Calculated properties

| formula | symmetry | case | functional | remark | result |
|---|---|---|---|---|---|
| amorphous In-Ga-Zn oxide (In:Ga:Zn = 4:2:3) | - | 96 O atoms, defect-free, quenched sample 5 | r²SCAN with semicore states | such values missed their lab check; a learned potential made the glass | overall mean magnitude of the ¹⁷O NMR quadrupolar coupling C_Q 3.37 MHz; ⟨abs(C_Q)⟩ of ¹⁷O over the 42 sites with 3 metal–O bonds each 4.58 MHz; ⟨abs(C_Q)⟩ of ¹⁷O over the 53 sites with 4 metal–O bonds each 2.43 MHz |
| HfO₂ (amorphous, 6.7 surface F per nm²) | - | Cl atom (bonded to Hf of the surface) of reacted MoO2Cl2 (split into ClMoO2 (on Hf and O) and Cl (on Hf)), at a coverage of 0.84/nm² | r²SCAN on r²SCAN+rVV10 geometries | one small patch, and a learned potential made the glass; the surface is metastable, as it has a lower form; other products may be lower | Cl Bader charge (ground state) -0.69 e; q_Bader(Cl) with the core hole (hole charge included) 0.05 e; adsorbate's uptake of Bader electrons in response to core ionisation (overstates the charge transfer) 0.20 |
| Sn_3 cluster adsorbed on Co(0001) | - | without surface reaction | r²SCAN+rVV10 | this method missed its lab check | energy of the heaped or upright form less the flat-lying form 1.73 eV |
| a-InGaZnO₄ cooled at a rate of 3 × 10¹² K/s | - | O atom (bonded to 1 In, 1 Ga and 1 Zn; to 1 In and 1 Ga without the defect; 2.62 Å from the defect) at an O vacancy holding two H (charge 0; as two H on metals; the missing O was bonded to 2 In, 1 Ga and 1 Zn; nearest metals Ga at 1.7 Å, Zn at 2.0 Å, In at 2.2 Å, In at 2.6 Å and Zn at 3.3 Å) | r²SCAN | not checked against measurements; a learned potential made the glass; with the core hole its sign may differ | O 1s XPS binding energy shift (initial-state approximation) referenced to the mean of all O sites in the defect-free film -0.66 eV; ΔE_B(O 1s, initial state) with respect to the same site in the defect-free cell -0.01 eV |
| gaseous ZnHMe | - | name: hydrido(methyl)zinc | ωB97M-V//ωB97X-D3(BJ) | not checked against measurements | first vertical ionization energy 10.06 eV; adiabatic ionisation energy 9.50 eV |
| PtAl | P213 | free-standing 1.71 nm thick (100) film, 14 atomic layers, both faces Al/Pt-terminated and cut 0.92 Å above the next Al/Pt layer, 300 K, current along the more conductive in-plane <100> axis | PBEsol on rescaled r²SCAN geometries | not checked against measurements | ballistic-limit G/W (chemical potential shift Δμ = -0.2 eV) 5.43 G₀/nm; ballistic-limit G/W (chemical potential shift Δμ = -0.1 eV) 4.51 G₀/nm; ballistic-limit G/W (chemical potential shift Δμ = +0.1 eV) 5.76 G₀/nm; ballistic-limit G/W (chemical potential shift Δμ = +0.2 eV) 6.21 G₀/nm |
| aluminum substituting for gallium together with added fluorine near the amorphous Al₂O₃/amorphous InGaZnO₄ interface | - | 2.2 Å deep in a-InGaZnO₄, measured from interface 1 | HISS | one site in one model; a metastable level in HSE06; the same calculation in HSE06 missed its lab check | (+1/0) charge transition level above the VBM of amorphous InGaZnO₄ 2.00 eV |
| reaction Ta(CH3NCH2)(N(CH3)2)4* → Ta(N(CH3)2)4* + CH3NCH2* on Al-terminated Al3Ta(110) | - | - | rev-vdW-DF2 | this method puts whole depositions too far uphill | surface reaction energy ΔE, each adsorbate in its own cell -0.94 eV |
| amorphous oxide with a metal composition of In:Ga:Zn = 2:1:1 | - | O atom (bonded to 2 In and 2 Ga; 2.49 Å from the defect) at an O vacancy holding one H (charge -1; as H on metal; the missing O was bonded to 2 Ga and 1 Zn; nearest metals Ga at 1.7 Å, Ga at 1.9 Å, Zn at 2.4 Å, Ga at 2.6 Å and Ga at 3.7 Å) | r²SCAN | not checked against measurements; a learned potential made the glass; the structure isn't a minimum in HSE06; metals trap two of the electrons, and in HSE06 such forms are almost never as stable as charge +1; without the cell's charged background, about 0.2 eV higher per unit of positive charge; with the core hole its sign may differ | O 1s XPS binding energy shift (initial-state approximation) referenced to the mean of all O sites in the defect-free film 0.70 eV; ΔE_B(O 1s, initial state) with respect to the same site in the defect-free cell -0.19 eV |
| α-cristobalite SiO2(101) with 4.9 single silanols per nm² | - | reaction Y-O-H* + Hf(NMe2)4 → Y-O-Hf(NMe2)3* + HNMe2 (next cycle's ligand exchange; following O-H* + YCp3 → O-Y(C5H5)2* + CpH and then O-Y(C5H5)2* + H2O → O-Y(C5H5)(OH)* + CpH and then O-Y(C5H5)(OH)* + H2O → O-Y(OH)2* + CpH; the grafted Y is bonded to three O and one OH of the surface), 1.63 nm² cell | transition-state theory on rev-vdW-DF2//r²SCAN+rVV10 | r2SCAN+rVV10 missed its lab check on barriers; a barrierless path may exist; a lower path may exist; a surface group had already gained or lost an atom, unlike in the equation; the reference surface relaxed to a lower form; the starting fragment isn't quite the equation's | log10 k_ads→TS (k in s⁻¹) at 100 °C 11.0; log10 k_ads→TS (k in s⁻¹) at 200 °C 11.4; log10 k_ads→TS (k in s⁻¹) at 300 °C 11.6; log10 k_ads→TS (k in s⁻¹) at 400 °C 11.7 |
| Ir(CH₃C(O)CC(CH₃)O)* → Ir* + CH₃C(O)CC(CH₃)O* on Ir(211) | - | - | RPBE//rev-vdW-DF2 | this method puts whole depositions too far uphill | surface reaction energy ΔE, each adsorbate in its own cell -0.65 eV |
| pseudomorphic Os on Pd(110) | - | - | PBEsol | the same calculation in r2SCAN+rVV10 missed its lab check on wetting | formation energy per atom of monolayer 1 relative to the unstrained bulk metal (negative = wetting) 1.72 eV; energy per atom to add ML 2, referenced to strain-free bulk metal -0.25 eV; energy per atom to add ML 3, referenced to strain-free bulk metal 0.31 eV; difference in surface energy between the 1 ML-covered and clean substrate, film atoms referenced to the bulk metal 2.60 J m⁻²; cohesive energy per atom of the first monolayer on the substrate, including film–substrate bonding, vs. free atoms (positive = bound) 7.74 eV; first-monolayer subsurface energy relative to the surface overlayer, per atom (negative if burial is favoured) -0.92 eV |
| gas-phase ion-pair formation e⁻ + BH(OtBu) → B(OtBu)⁺ (as loosely held pieces) + H⁻ + e⁻ | - | - | B2GP-PLYP-D3(BJ)//ωB97X-D3(BJ) | not checked against measurements | 0 K thermochemical limit for the reaction 9.84 eV |
| superlattice built from repeated rutile TiO₂/ZrO₂ (001) bilayers | - | 5 and 1 cation planes in turn, stress-free, space group Cmcm | r²SCAN+rVV10 | not checked against measurements; the rutile cell can't hold a distortion that may lower it | relative contribution of O orbitals to the VB edge 0.98; normalized projection of the CBM onto Ti atoms 0.94 |
| gaseous SiCl(NCO) | - | name: chloro(isocyanato)silicon | B2GP-PLYP-D3(BJ)//ωB97X-D3(BJ) | not checked against measurements | first vertical ionization energy 9.75 eV; adiabatic ionisation energy 9.25 eV; EA (vertical) 0.91 eV; adiabatic electron affinity 1.20 eV; vertical photodetachment energy of the anion 1.44 eV |
| stepped silicon (001)-(2×1) surface, rebonded SB edge structure, all other surface sites capped by H | - | reaction SnCl4(g) → SnCl3* + Cl* (dissociative adsorption) at two neighbouring rebonded atoms at a step's foot (bare Si and bare Si), slab model with a 4.73 nm² lateral cell | r²SCAN+rVV10 | - | ZPE correction to the reaction energy, separated reactants → product 0.03 eV |
| amorphous oxide with a metal composition of In:Ga:Zn = 5:1:6 | - | O atom (neighbours Zn at 1.97 Å (which has 4 O), Zn at 1.97 Å (4 O), In at 2.09 Å (5 O), In at 2.15 Å (5 O)), melt-quench model no. 2, without defects, 1 eV smearing, energy calibration from the experimental ZnO peak position | LAK with a full core hole on r²SCAN geometries | such values missed their lab check; a learned potential made the glass | O K-edge onset energy (σ = 0.25 Mb) 532.19 eV; center of gravity of the O K-edge absorption from 528 to 548 eV 538.35 eV; oxygen K-edge absorption peak energy (1st of 4 peaks) 533.5 eV; photon energy of O K-edge absorption peak 2 of 4 535.0 eV; E_peak (O K-edge absorption, peak 3 of 4) 537.4 eV; energy of the 4th of 4 peaks in the oxygen K-edge X-ray absorption spectrum 546.7 eV |
| reaction AlCpCl2* → AlCpCl* + Cl* on Al-terminated γ-TiAl(110) | - | - | harmonic transition-state theory on rev-vdW-DF2 | this method missed its lab check on barriers | log10 of the forward rate constant in s⁻¹ at 200 °C 11.4; log10 of the forward rate constant in s⁻¹ at 300 °C 11.7; log10 of the forward rate constant in s⁻¹ at 400 °C 11.8; log10 of the site-normalized backward rate constant in s⁻¹ at unit coverages, 300 °C 12.4; log10 of the reaction probability per gas-surface collision at 300 °C 0.0 |
| amorphous Al2O3 with 7.2 OH per nm² | - | trimethylaluminium adsorbed on a full inhibitor layer of bis(dimethylamino)dimethylsilane (bound by SiMe2(NMe2)2 + H* → SiC4H12N* + C2H7N; 1.8 per nm²), 1.11 nm² cell | ωB97M-V//r²SCAN+rVV10 | not checked against measurements; one patch of a glass that a learned potential made; the slab has a lower form | molecular adsorption energy (negative if bound) -1.67 eV |
| CH₂NH₂(a) → CH₂NH(a) + H(a) on the Si-terminated (101̄2) face of TaSi₂ | - | - | harmonic transition-state theory on optB88-vdW//rev-vdW-DF2 | the same calculation in rev-vdW-DF2 missed its lab check on barriers | log10 of the forward rate constant in s⁻¹ at 200 °C 1.8; log10 of the forward rate constant in s⁻¹ at 300 °C 3.8; log10 of the forward rate constant in s⁻¹ at 400 °C 5.2 |
| rutile TiO₂ supercell (12 formula units) containing 1 oxygen vacancy and 1 Be substituting for Ti | - | lowest-energy arrangement identified, unstressed, P1, a ≤ b in the ideal rutile setting, single-domain constant-strain response at 0 K | r²SCAN+rVV10 with PBEsol's Born charges and ε∞ | this method missed its lab check; the cell is polar, so this may be a frozen ferroelectric's response; undoped rutile TiO2 comes out much too soft | directionally averaged static relative permittivity ε_r 122; static ε_r (E ∥ a) 87.9; b-axis static k value 82.4; static k value in the c direction 196 |
| molybdenum on the Si sublattice at the Σ11 (113)[11̄0] symmetric tilt grain boundary in fluorite CoSi₂ | - | solute coverage of 1.07 nm⁻² | LAK + Landauer transport | the same calculation in r2SCAN missed its lab check on pure metals' clean boundaries; may not be converged | excess specific resistance relative to the clean boundary 0.78 fΩ m²; resistance-area product 2.84 fΩ m²; 1 − T̄ (T̄ = mean electron transmission probability) 69.3 %; Landauer conductance per unit area 0.2438 ×10¹⁵ S/m² |
| grain-boundary Ge in bcc Mo, S3 (111)[11̄0] symmetric tilt boundary | - | solute coverage of one atom per 0.69 nm² | PBEsol | the same calculation in r2SCAN missed its lab check | solute segregation energy to the lowest-energy site from a substitutional site in bulk Mo (negative if bound) -0.75 eV |
| bare C54-TiSi2(001) | - | reaction [C6H6N]* + HfCl4 → Cl* + [C6H6N]HfCl3 at a full inhibitor layer of aniline (bound by aniline → C6H6N* + H*; 4.5 per nm²), less one molecule per cell,, 1.57 nm² cell | optB88-vdW//r²SCAN+rVV10 | not checked against measurements; from a constrained structure, not a true saddle; the products lie above the transition state; the slab has a lower form | energy of the transition state with respect to the separated reactants -0.35 eV |
| C16 NiZr₂ | I4/mcm | r2SCAN-relaxed structure | HSE06 + Boltzmann transport with a constant mean free path | not checked against measurements | Δρ_⊥/ρ_0 (orbital, averaged over three axes, Bλ = 100 T·nm) 2.3 %; Δρ_⊥/ρ_0 (orbital, averaged over three axes, Bλ = 1000 T·nm) 55 %; longitudinal orbital magnetoresistance Δρ/ρ at Bℓ = 100 T nm, averaged over three axes 1.0 %; longitudinal orbital magnetoresistance Δρ/ρ at Bℓ = 1000 T nm, averaged over three axes 20 % |
| the reaction Ti(NH2)(Cp)* → TiCp(NH)* + H* on N/Ti-terminated TiN(100) | - | - | optB88-vdW//rev-vdW-DF2 | this method puts whole depositions too far uphill | surface reaction energy ΔE, each adsorbate in its own cell 0.54 eV |
| the reaction Rh(CH2CHCH2)(CO)* → Rh(CO)* + CH2CHCH2* on Rh(111) | - | - | RPBE//rev-vdW-DF2 | DFT didn't follow the whole path | activation energy from the adsorbed reactant 0.59 eV |
| substitutional O at the Al site 4.2 Å below the Al/Ru-terminated RuAl(110) surface | - | O displaced from the lattice site after relaxation | r²SCAN+rVV10 on rescaled rev-vdW-DF2 geometries | the same calculation in rev-vdW-DF2 missed its lab check on pure metals; the slab may have a lower magnetic state | reaction energy for substituting O for Al, consuming H₂O(g) and releasing H₂(g) and Al(s) 4.73 eV |
| heavily aluminum-doped SiGe (F-43m, 1.5×10²¹ dopant atoms/cm³ on 6.25% of the germanium sites) | - | non-SOC calculation, ordered alloy host at its undoped r2SCAN lattice constants, periodic neutral impurity array | TASK on r²SCAN geometries | not checked against measurements | VBM energy of the doped crystal relative to the pristine VBM, after alignment at the host cores 0.182 eV; unfolded spectral weight of the valence band maximum 96 %; atom-projected weight of Al at the valence band edge E_V 3.4 %; CBM shift upon doping, with host-core alignment 0.088 eV; unfolded spectral weight of the conduction band minimum 98 %; atom-projected weight of Al at the conduction band edge E_C 1.5 % |
| Pca2_1 ZrO₂ (100) slab in vacuum (6 cation layers) | - | polar axis along c, 1 H₂O adsorbed on each surface per 26 Å² cell | r²SCAN+rVV10 | not checked against measurements | avg. bond length (cation layer no. 1 from the surface, top/bottom avg.) 2.118 angstrom; avg. bond length (cation layer no. 2 from the surface, top/bottom avg.) 2.140 angstrom; avg. bond length (cation layer no. 3 from the surface, top/bottom avg.) 2.145 angstrom |
| zinc-blende Ga₀.₇₅Sc₀.₂₅N with charge-compensating vacancies on 4.17% of the cation sublattice and 4.17% of the N sublattice | - | zero stress, one Ga₃₄Sc₁₂N₄₆ special quasirandom structure (SQS) | LDA | not checked against measurements | energy relative to the wurtzite phase 81.3 meV per formula unit |
| amorphous oxide with a metal composition of In:Ga:Zn = 1:3:2 | - | O atom (bonded to 3 Ga; 2.82 Å from the defect) at an O vacancy holding one H (charge +1; as H on metal; the missing O was bonded to 2 Ga and 1 Zn; nearest metals Ga at 1.7 Å, Zn at 1.9 Å, Ga at 2.1 Å, Ga at 2.9 Å and In at 3.5 Å) | r²SCAN | not checked against measurements; a learned potential made the glass; without the cell's charged background, about 0.2 eV higher per unit of positive charge; with the core hole its sign may differ | O 1s XPS binding energy shift (initial-state approximation) referenced to the mean of all O sites in the defect-free film 0.21 eV; ΔE_B(O 1s, initial state) with respect to the same site in the defect-free cell -0.15 eV |